First-principles data

Formula, Symmetry, Case, Functional, Remark, Result
cubic lanthanum aluminum oxide, "Pm-3m, no. 221", (001) in-plane biaxial strain of +2%, r²SCAN, -, E_strained − E_unstrained 9.828 meV per atom; mean in-plane normal stress in the tension-positive convention 7.279 GPa
chalcopyrite AgAlSe2, I-42d, -0.5% biaxial strain in the (001) plane, AM05, -, E_strained − E_unstrained 0.227 meV per atom; mean in-plane normal stress in the tension-positive convention -0.291 GPa
Ru-Al compound RuAl3, "P63/mmc, no. 194", (11-20) in-plane biaxial strain of +2%, MACE-MPA-0 (machine-learned potential), -, E_strained − E_unstrained 9.179 meV per atom; mean in-plane normal stress in the tension-positive convention 4.566 GPa
Ga3In2P4Sb, "R3m, no. 160", under uniaxial strain of -3% in the [11-20] direction, BEEF-vdW, -, E_strained − E_unstrained 6.164 meV per atom; axial stress under uniaxial loading (tensile positive) -2.753 GPa
Hf3PtSe8, P-3m1, -3% biaxial strain in the (0001) plane, r2SCAN+D3(BJ), -, E_strained − E_unstrained 23.23 meV per atom; mean in-plane normal stress in the tension-positive convention -5.264 GPa
chalcopyrite AISe, -, under uniaxial strain of +0.8% in the [001] direction, SevenNet-l3i5 (machine-learned potential), -, E_strained − E_unstrained 0.128 meV per atom; axial stress under uniaxial loading (tensile positive) 0.176 GPa
barium thallium oxide BaTl2O4, "Cmcm, no. 63", "under uniaxial strain of +1.5% in the [001] direction, other dimensions fixed", PET-OMAD-S (machine-learned potential), -, E_strained − E_unstrained 1.737 meV per atom; axial stress under uniaxial loading (tensile positive) 2.340 GPa
Cs2Cu2ZrTe4, C222, -0.75% biaxial strain in the (001) plane, WC, -, E_strained − E_unstrained 0.664 meV per atom; mean in-plane normal stress in the tension-positive convention -0.451 GPa
SnHfS2Te2, "P-3m1, no. 164", (0001) in-plane biaxial strain of +2%, r2SCAN+D3(BJ), doubtful, E_strained − E_unstrained 7.537 meV per atom
titanium palladium germanide TiPdGe, "Pnma, no. 62", under uniaxial strain of -0.5% in the [001] direction, MACE-MPA-0 (machine-learned potential), -, E_strained − E_unstrained 0.221 meV per atom; axial stress under uniaxial loading (tensile positive) -0.901 GPa
Hf2Sn, I4/mmm, +3% biaxial strain in the (001) plane, MACE-MPA-0 (machine-learned potential), -, E_strained − E_unstrained 18.21 meV per atom; mean in-plane normal stress in the tension-positive convention 4.351 GPa
Rb2TaNbO6, Imm2, +3.38% shear strain between [010] and [100], r²SCAN, -, E_strained − E_unstrained 5.154 meV per atom; shear stress 3.598 GPa